Calculated properties

Q: What does HSE06 ΔSCF on r²SCAN+rVV10 geometries give for a surface Zn atom (bonded to 3 O, and to Cl of the adsorbate; 1.7 Å below the adsorbate-free surface's top heavy atom) beside intact adsorbed SiMe3Cl on bare amorphous InGaZnO4 (coverage 0.86 per nm²) (remark: its lab check passed, but had no case like this; one small patch, and a learned potential made the glass; at best metastable, as a reacted form is lower)?
A: The core-level Zn 2p3/2 binding-energy shift (relative to the substrate's own line) is 0.51 eV.

Q: What does PBEsol ΔSCF on r²SCAN+rVV10 geometries give for a surface Zn atom (bonded to 4 O; 1.3 Å below the adsorbate-free surface's top heavy atom; one of 2 alike) beside the adsorbed product of the step O-ZnEt* + O3 → O-Zn(OOOEt)* (earlier: ZnEt2 binds at O-H and loses Et as C2H6) on hydroxyl-terminated wurtzite ZnO(0001) with bridging OH at a surface density of 5.6 nm⁻² (surface coverage 0.92 nm⁻²) (remark: its lab check passed, but had no case like this; the slab has an unscreened polarization field; the slab's own field lowers the top's lines by roughly 0.2 eV against the substrate's; the product may have lower forms)?
A: The core-level Zn 2p3/2 binding-energy shift (relative to the substrate's own line) is 0.28 eV.